r2SCAN+rVV10 predicts that monoclinic (P21/c) ZrO2 with Ge on 6.25% of the cation sites and uncompensated vacancies on 1.56% of the O sites (stress-free, one quasi-random Zr30Ge2O63 cell) has a β of 98.8 ° and an average volume per cation of 35.02 Å³. HSE06 on r2SCAN+rVV10 geometries gives polar orthorhombic ZrO2 (space group Pca2₁) ((001) thin film, -1% biaxial misfit strain, collective polarization reversal with O²⁻ moving across the cation layers, via space group Pbcm) a theoretical VBM–CBM gap (at the transition state) of 5.55 eV. RPBE predicts that substitutional Ni on Al sites at the NiAl(110)/TaN(0001) interface (WC-type TaN, Ta-terminated) (TaN strained 1.5% and -0.6% to fit a 13:20 surface-cell match at 16.1°, antisite density one per 1.51 nm²) (remark: the same calculation in r2SCAN missed its lab check; an idealized interface, with no sites tried inside the TaN; the conductor would break within itself first) has a Rice–Wang strengthening energy per antisite atom on the NiAl fracture surface (positive if strengthening, negative if embrittling) of 0.84 eV. RPBE predicts that Zn segregated to the Σ11 (113)[1-10] symmetric tilt GB in face-centred cubic Cu (GB solute coverage = 1.18 atoms nm⁻²) (remark: the same calculation in r2SCAN missed its lab check) has an energy change on moving the solute from its most stable bulk Cu site to the most stable segregation site (negative if bound) of -0.07 eV.